Simulation summary

dielectric-dependent range-separated hybrid r2SCAN predicts that intralayer H interstitial in free-standing monolayer 1T-PtS2 has a stable charge state at midgap Fermi level of 0.00 e, a maximum stable defect charge q_max of 1 e and a lowest stable charge state of -1 e.
rev-vdW-DF2 predicts that a free-standing 1T-SnS2 monolayer with one Sn atom replaced by vanadium has a stable charge state at midgap Fermi level of 0.00 e.
dielectric-dependent range-separated hybrid r2SCAN predicts that adjacent substitutional niobium (on the molybdenum site) and oxygen (on the selenium site) in free-standing monolayer 2H-MoSe2 has a stable charge state at midgap Fermi level of -1 e, a maximum stable defect charge q_max of 0.00 e and a lowest stable charge state of -1 e.
dielectric-dependent range-separated hybrid r2SCAN predicts that F on Sb's site in free-standing monolayer antimonene (buckled honeycomb) has a stable charge state at midgap Fermi level of 0.00 e, a maximum stable defect charge q_max of 0.00 e and a lowest stable charge state of -1 e.
dielectric-dependent range-separated hybrid r2SCAN predicts that indium adatom on free-standing single-layer 1T-HfSe2 has a stable charge state at midgap Fermi level of 1 e, a maximum stable defect charge q_max of 1 e and a lowest stable charge state of 0.00 e.
r2SCAN+rVV10 predicts that the Cl adatom adsorbed above the outer S atomic plane of free-standing monolayer Janus 2H-MoSSe has a stable charge state at midgap Fermi level of 0.00 e.
DFT-HSE06 gives Ti_i in monoclinic arsenic triselenide (space group P21/c) (atoms exchanged with reservoirs of the pure elements) (remark: a lower state may be missing; a hybrid suits this metal reservoir poorly; not checked against measurements) a most stable charge state with the Fermi level at midgap of 2 e.
DFT-HSE06 predicts that OH on As's site in free-standing monolayer arsenene (buckled honeycomb) has a stable charge state at midgap Fermi level of 0.00 e, a maximum stable defect charge q_max of 0.00 e and a lowest stable charge state of -1 e.
dielectric-dependent range-separated hybrid r2SCAN predicts that Si_W–V_Se complex in free-standing monolayer 2H-WSe2 has a stable charge state at midgap Fermi level of 0.00 e, a maximum stable defect charge q_max of 1 e and a lowest stable charge state of -1 e.
dielectric-dependent range-separated hybrid r2SCAN predicts that aluminum ad-atom on a free-standing GaTe sheet one layer thick has a stable charge state at midgap Fermi level of 1 e, a maximum stable defect charge q_max of 1 e and a lowest stable charge state of -1 e.
r2SCAN+rVV10 gives the Ga_B–H_ad complex in free-standing monolayer h-BN a stable charge state at midgap Fermi level of -1 e.
r2SCAN+rVV10 predicts that substitutional Fe on the Zr site in freestanding 1T-ZrSe2 monolayer has a stable charge state at midgap Fermi level of -1 e.
DFT-HSE06 predicts that Al_ads on free-standing monolayer puckered SnSe has a stable charge state at midgap Fermi level of 1 e, a maximum stable defect charge q_max of 1 e and a lowest stable charge state of -1 e.
dielectric-dependent range-separated hybrid r2SCAN predicts that S_Se point defect in unsupported puckered 2D GeSe has a stable charge state at midgap Fermi level of 0.00 e and an only stable charge state of 0.00 e.
rev-vdW-DF2 gives substrate-free 1L 2H-MoTe2 with one Ge adatom a stable charge state at midgap Fermi level of 0.00 e.
rev-vdW-DF2 gives the C_S defect in freestanding single-layer 2H-WS2 at −2% biaxial strain a stable charge state at midgap Fermi level of 0.00 e.
r2SCAN+rVV10 gives Ni on Mo's site beside a vacancy of S in free-standing monolayer 2H-MoS2 a stable charge state at midgap Fermi level of 0.00 e.